Calculated properties

We ran HSE03 on the (11-20) surface of BaAu3Si in R3m (6.8 Å film) and found that its theoretical bandgap energy is 0.00 eV.
We ran HSE06 on ScCrW4 in Cm and found that its theoretical bandgap energy is 0.00 eV.
We ran HSE06 on BaRuP in P4/nmm, no. 129 and found that its theoretical bandgap energy is 0.00 eV.
When the (110) surface of Ti4IrAu in P4/mmm (8.6 Å film) is calculated with HSE06, the theoretical bandgap energy is 0.00 eV.
When a (110)-oriented slab of Hf$_2$ZnIn (around 8 angstroms thick, outermost indium swapped out for gallium) is calculated with HISS+SOC, the theoretical bandgap energy is 0.00 eV.
When PtTeSeS$_3$ in P1, no. 1 is calculated with HSEsol (remark: doubtful), the theoretical bandgap energy is 0.35 eV.
We ran evGW0@r2SCAN on a nanosheet of HfPt$_2$S$_6$ in R$\bar{3}$, no. 148 (2 monolayers) and found that its theoretical bandgap energy is 2.88 eV.
When HfPt2Au in P4/mmm is calculated with HSE12, the theoretical bandgap energy is 0.00 eV.
When HfZrCl$_4$Br$_4$ in P2, no. 3 is calculated with HSE06+D3(BJ), the theoretical bandgap energy is 4.17 eV.
When HfNb$_2$Sb(001) in Cmcm, no. 63 (d$_{slab}$ = 7.1 Å) is calculated with HISS, the theoretical bandgap energy is 0.00 eV.
We ran vdW-DF-C09 on Ta$_3$Ru$_2$Al(110) in P4/mmm, no. 123 (d$_{slab}$ = 6.3 Å) and found that its theoretical bandgap energy is 0.00 eV.
We ran GGA-PBEsol on V$_3$CoNi$_2$(110) in P4/mmm, no. 123 (d$_{slab}$ = 7.1 Å) and found that its theoretical bandgap energy is 0.00 eV.
We ran r2SCAN0 on Tl$_2$CdGeSe$_4$ in I$\bar{4}$2m, no. 121 and found that its theoretical bandgap energy is 2.14 eV. In experiments on it, the band gap is 1.71 eV (tetragonal).
We ran HISS on SrSnS$_2$(010) in P2$_1$/m, no. 11 (d$_{slab}$ = 10.4 Å) and found that its theoretical bandgap energy is 1.17 eV.
We ran r2SCAN+D3(BJ)+SOC on the (11-20) surface of LaYPS in R3m (6.1 Å film) and found that its theoretical bandgap energy is 0.00 eV.
When LaCoAs2 in P4/nmm is calculated with HSEsol, the theoretical bandgap energy is 0.00 eV.
When CsRb$_3$Ca$_2$H$_8$ in Amm2, no. 38 is calculated with GW (G0W0@HSE06), the theoretical bandgap energy is 5.95 eV.
We ran r²SCAN on TaPtCuZn(110) in F$\bar{4}$3m, no. 216 (d$_{slab}$ = 8.7 Å) and found that its theoretical bandgap energy is 0.00 eV.
When CsCl-type ScCo is calculated with HSE03, the theoretical bandgap energy is 0.00 eV. Experimentally, it has a band gap of 0 eV (CsCl type, a metal, no gap).
When a (101)-oriented slab of Sr$_2$Sb$_2$Te (around 12 Å in thickness, indices relative to the ordered structure's axes) is calculated with LDA, the theoretical bandgap energy is 0.00 eV.
When Nb2WVS8 in Pmm2 is calculated with rVV10, the theoretical bandgap energy is 0.00 eV.
We ran HSE06 on BaMgBi$_2$(100) in P4/nmm, no. 129 (d$_{slab}$ = 7.0 Å) and found that its theoretical bandgap energy is 0.00 eV.
When Ni$_6$InGaN in F$\bar{4}$3m, no. 216 is calculated with LDA, the theoretical bandgap energy is 0.00 eV.
When Ba4CoNi3Ga8 in Cm is calculated with HISS, the theoretical bandgap energy is 0.00 eV.
When a (001)-oriented slab of HfTi$_2$Sb (about 8 Å thick, orientation given in the ordered crystal's axes, with tantalum in place of the outermost titanium) is calculated with HSE06, the theoretical bandgap energy is 0.00 eV.
When V$_2$Mo$_5$ in C2/m, no. 12 is calculated with HISS, the theoretical bandgap energy is 0.00 eV.
We ran TM on LiFeN in Pmn2$_1$, no. 31 and found that its theoretical bandgap energy is 0.00 eV.
We ran HSE06 on a nanosheet of WMoTe$_4$ in Cmm2, no. 35 (2 monolayers) and found that its theoretical bandgap energy is 1.46 eV.
When Ba$_2$SrAl$_2$As$_4$(010) in C2/m, no. 12 (d$_{slab}$ = 8.3 Å) is calculated with r²SCAN, the theoretical bandgap energy is 0.27 eV.
We ran evGW0@r2SCAN on CsKTe in P4/nmm, no. 129 and found that its theoretical bandgap energy is 3.30 eV.
When ZrTiGe in Ima2, no. 46 is calculated with PBEsol+DMFT, the theoretical bandgap energy is 0.00 eV.
When the (110) surface of Co2ZnAl3 in P4/mmm (8.1 Å film) is calculated with HSE06, the theoretical bandgap energy is 0.00 eV.